phosphosilicate glass with one P to eight Si (modelled as Si32P4O74), reaction Si-O + HBr → Si-Br + H-O of one molecule with one Si-O bond, at one 1.61 Å bond picked as typical, with the attacked Si bonded to 4 O, and the leaving O to 2 Si at an angle of 158° to the bond by rev-vdW-DF2 on r2SCAN+rVV10 geometries (remark: not checked against measurements; the glass is a bond-switching model) → initial-state energy (molecule next to the bond) referenced to the free gas and the bare glass -0.09 eV
rutile TiO2 with 2 Sr for Ti and 2 O vacancies in 8 formula units, lowest arrangement found, stress-free, space group P1 by DFT (PBEsol) (remark: not checked against measurements; the rutile cell is probably only metastable; the rutile cell is partly reconstructed; functionals give different forms of the rutile cell) → lowest zone-center optical phonon frequency of the 22-atom cell without LO-TO splitting 73 cm-1, highest zone-centre optical phonon frequency in the 22-atom cell without LO-TO splitting 845 cm-1
gas-phase reaction SiMe2(OMe)2 + NH3 → SiMe2(NH2)(OMe) + MeOH by PBE0-D3(BJ) (remark: not checked against measurements) → ΔrH(298 K) 47.0 kJ/mol, reaction entropy at 298 K and 1 bar 23 J/(mol K)
half-monolayer (2×1) phase of O in triply coordinated sites on Mo(110), Cl atom (in Cl3Hf; bonded to Hf, and to 2 Mo of the surface) of reacted HfCl4 (split into Cl3Hf (on Mo and O) and Cl (on Mo)), coverage 0.89 per nm² by r2SCAN ΔSCF on r2SCAN+rVV10 geometries (remark: its lab check passed, but had no case like this; other products may be lower) → E_B(Cl 2p3/2) (E_F = 0, calibrated to one experimental line) 199.00 eV
Ga in place of one Pd atom 2.3 Å below the Pd(111) surface by BEEF-vdW on rescaled rev-vdW-DF2 geometries (remark: the same calculation in rev-vdW-DF2 missed its lab check on pure metals) → ΔE_sub (Ga from GaH3(g) − 3/2 H2(g), Pd to Pd(s)) -3.50 eV, segregation energy E_seg with respect to the same type of site at a depth of 4.5 Å (negative if this site is favoured) -0.08 eV
wurtzite Al0.67Sc0.33N co-doped with Si on 4.17% of cation sites and C on 4.17% of anion sites, stress-free, one quasi-random Al30Sc16Si2C2N46 cell, single domain by DFT (PBEsol) (remark: the same calculation in r2SCAN+rVV10 missed its lab check) → d33 piezoelectric coefficient 25.7 pm/V, d31 piezoelectric coefficient -9.1 pm/V, d15 piezoelectric coefficient -2.5 pm/V, film piezoelectric modulus d33,f under substrate clamping, along c 13.63 pm/V
gaseous TiCl3(SMe)⁺, doublet, cation of: trichloro(methanethiolato)titanium by ωB97X-D3(BJ) → Ti–Cl distance (center to ligand) 2.125 Å, Ti-S internuclear distance 2.433 Å, θ_Cl-Ti-Cl 116 deg, smallest Cl–Ti–S bond angle 101 deg, maximum Cl–Ti–S valence angle 103 deg
a-InZnO (In:Zn = 1:5), Zn atom (bonded to 4 O; 2.90 Å from the defect) at interstitial H (charge +1; as a hydroxyl; nearest metals Zn at 2.5 Å, Zn at 2.5 Å, Zn at 2.5 Å, Zn at 2.6 Å and Zn at 2.7 Å) by LAK on r2SCAN geometries (remark: such values missed their lab check; a learned potential made the glass; the sign means little, as η is near 1) → ⁶⁷Zn quadrupolar coupling constant C_Q -18.0 MHz
bare NiSi(010), in the setting Pnma, whose b is the shortest axis, Cl atom (in Cl4Si2; bonded to Si, and to Si of the surface) of reacted Si2Cl6 (split into Cl4Si2 (on Ni and Si) and 2 × Cl (on Si)), coverage 0.89 per nm² by r2SCAN ΔSCF on r2SCAN+rVV10 geometries (remark: not checked against measurements; the thin slab distorts; the surface is metastable, as it has a lower form; other products may be lower) → Cl 2p3/2 CLS vs. Si-bonded Cl in gas-phase Si2Cl6 (WF of the adsorbate-free surface added) -2.22 eV, Cl 2p3/2 BE shift, initial-state part (adsorbate-free surface WF added, reference: Cl bonded to Si in gas-phase Si2Cl6) 0.53 eV, final-state relaxation contribution to the Cl 2p3/2 chemical shift from chlorine bonded to silicon in the free Si2Cl6 molecule, vacuum-referenced by adding the adsorbate-free surface's work function -2.75 eV
Al(N(CH3)2) adsorbed on Al-terminated Al3Ta(110) by rev-vdW-DF2 → adsorption-induced work function change at a coverage of one adsorbate per 1.4 nm² -0.44 eV, highest-frequency harmonic mode of the adsorbate 2981 cm-1
bare W(110), ordered monolayer of the thiol C10H5F17S (R-SH → RS* + ½ H2, R = 1H,1H,2H,2H-perfluorodecyl) by rev-vdW-DF2 (remark: this kind of calculation missed its lab check) → packing density with the lowest energy per molecule among 2.36, 2.83 and 3.54 2.36 molecules/nm²
clean TiN(100), Si atom (bonded to 3 C and Cl) of intact adsorbed SiMe3Cl, coverage 0.86 per nm² by PBEsol ΔSCF on r2SCAN+rVV10 geometries (remark: its lab check passed, but had no case like this; at best metastable, as a reacted form is lower; the hole is probably overscreened in this small cell) → E_B(Si 2p3/2) (E_F = 0, calibrated to one experimental line) 102.46 eV
the reaction CH3C(C)OH* → CH2C(C)OH* + H* on Rh(211) by RPBE//rev-vdW-DF2 (remark: not checked against measurements) → energy change of the surface reaction, each species adsorbed on its own -0.13 eV
substitutional Sb on one Al site 5.4 Å below the Al-terminated Al3Ti(110) surface by r2SCAN+rVV10 on rescaled rev-vdW-DF2 geometries (remark: the same calculation in rev-vdW-DF2 missed its lab check on pure metals) → ΔE_sub (Sb from SbH3(g) − 3/2 H2(g), Al to Al(s)) -1.06 eV
β-Ga2O3 (C2/m), Mg on Ga's site, on the 4i site with 6 O neighbours at a mean 2.00 Å by DD-RSH-CAM (remark: a lower state may be missing; a further charge may be stable; this method missed its lab check) → lowest stable defect charge state -1 e
H_i defect in amorphous In-Ga-Zn oxide, cation ratio In:Ga:Zn = 1:4:1, 174-atom sample no. 8, Fermi level at the conduction band minimum, against ½H2 by HSE06 hybrid DFT (remark: a learned potential made the glass; the activation energy is too high, to judge by measurements) → E_f + E_m (lowest formation energy, long-range migration barrier), q = +1 0.90 eV